When Sn2GeSiO8 (C2/m) is calculated with DFT-PBE, the cell length a is 9.169 Å, the unit-cell edge length b is 6.068 Å and the length of lattice vector c is 4.605 Å.
When neutral H at an interstitial site (H_i) in In3AlS6 (R3) (pure-element reservoirs, 30-atom supercell) is calculated with TPSS (remark: doubtful: it includes the strain energy of another functional's geometry), the formation energy E_f is 1.42 eV.
We ran rev-vdW-DF2 on the (001) surface of scheelite-type PbWO4 (I41/a) (11.9 Å film) and found that its ionisation energy is 7.30 eV.
We ran HSE06@PBE on Mo4SSe7 (P3m1) and found that its theoretical max. energy gap near E_F is 1.155 eV and its theoretical E_gap (HOMO-LUMO) is 1.155 eV.